Computed values

DFT-PBEsol run on Sr₂CuNi₃P₄ in P-4m2 finished: ΔH_f = -0.8 eV atom⁻¹
r2SCAN+D3(BJ) run on Al4Ge4Te3S in Pm finished: ΔH_f = -0.4 eV atom⁻¹
MACE-MPA-0 (machine-learned potential) run on Au₆Sn₅ in C2/m finished: ΔH_f = -0.1 eV atom⁻¹
BEEF-vdW run on Co₂Pt₃Ni₂ in R3m (remark: doubtful: it includes the strain energy of another functional's geometry) finished: ΔH_f = 0.1 eV atom⁻¹
SCAN run on TiScO₃ in Pm-3m (remark: doubtful: it includes the strain energy of another functional's geometry) finished: ΔH_f = -3.0 eV atom⁻¹
PET-OMAD-S (machine-learned potential) run on Lu2AsTe in P3m1 finished: ΔH_f = -1.2 eV atom⁻¹
SevenNet-0 (machine-learned potential) run on CrNi2S4 in P-1 (remark: not the ground state) finished: ΔH_f = -0.5 eV atom⁻¹
TPSS run on Ni₂CuIn in P4/mmm (remark: doubtful: it includes the strain energy of another functional's geometry) finished: ΔH_f = -0.1 eV atom⁻¹
DFT (r2SCAN) run on C₅FeS₅ in C2/c (remark: doubtful: it includes the strain energy of another functional's geometry) finished: ΔH_f = 0.6 eV atom⁻¹
PET-MAD-S 1.6 (machine-learned potential) run on BaSrCa₂Zn₄Si₄ in C2/m finished: ΔH_f = -0.5 eV atom⁻¹
DFT-PBEsol run on NaAu3ZrSe2S2 in Cmm2 finished: ΔH_f = -0.6 eV atom⁻¹
LAK run on SnZnSSe in P2/m (remark: doubtful: it includes the strain energy of another functional's geometry) finished: ΔH_f = -0.4 eV atom⁻¹
PET-OMat-S (machine-learned potential) run on Sn₄S₆SeTe in R3m finished: ΔH_f = -0.3 eV atom⁻¹
vdW-DF2 run on CaCdO₂ in P4/mmm finished: ΔH_f = -2.3 eV atom⁻¹
SevenNet-l3i5 (machine-learned potential) run on FePtPdCo in I-4m2 finished: ΔH_f = -0.1 eV atom⁻¹
BEEF-vdW run on GeGaBiSe in P3m1 finished: ΔH_f = -0.2 eV atom⁻¹
rev-vdW-DF2 run on V₂P in Pnma (remark: doubtful: it includes the strain energy of another functional's geometry) finished: ΔH_f = -0.8 eV atom⁻¹
GAM run on Hg₄ZnSe₄Te in Imm2 finished: ΔH_f = -0.1 eV atom⁻¹
DFT (r2SCAN) run on Co₁₂Cu₃Pd in P-6m2 (remark: doubtful: it includes the strain energy of another functional's geometry) finished: ΔH_f = 0.1 eV atom⁻¹
DFT-PBEsol run on Ba₂PdAg₃Ga₄ in P-4m2 finished: ΔH_f = -0.4 eV atom⁻¹
rVV10 run on BeHg3STe3 in R3m (remark: doubtful: it includes the strain energy of another functional's geometry) finished: ΔH_f = -0.1 eV atom⁻¹
mBEEF run on Ta₂Hf₅ in C2/m finished: ΔH_f = 0.1 eV atom⁻¹
DFT-PBEsol run on Sr₂RuAlO₆ in Fm-3m (remark: not the ground state) finished: ΔH_f = -2.4 eV atom⁻¹
DFT-PBEsol run on MnCr₅ in Cmmm finished: ΔH_f = 0.0 eV atom⁻¹
DFT-PBEsol run on Fe₃CoPt₄ in C2/m finished: ΔH_f = -0.2 eV atom⁻¹
SevenNet-0 (machine-learned potential) run on Fe₆GaMg in P4/mmm finished: ΔH_f = 0.0 eV atom⁻¹
hybrid DFT (HSE06) run on IrCuN4 in Cmmm finished: ΔH_f = 1.9 eV atom⁻¹
DFT-PBEsol run on CoAg₂Cu₃Sn₆ in P3m1 finished: ΔH_f = 0.0 eV atom⁻¹
DFT-PBEsol run on CdHg2ZnO4 in Cmmm finished: ΔH_f = -0.7 eV atom⁻¹
PET-OMat-S (machine-learned potential) run on Mg₃STe₂ in Imm2 finished: ΔH_f = -1.0 eV atom⁻¹
hybrid DFT (HSE06) run on IrAgZnGa in F-43m finished: ΔH_f = -0.2 eV atom⁻¹
RPA@r2SCAN run on Cr₃Fe in P6₃/mmc (remark: doubtful: it includes the strain energy of another functional's geometry) finished: ΔH_f = 0.3 eV atom⁻¹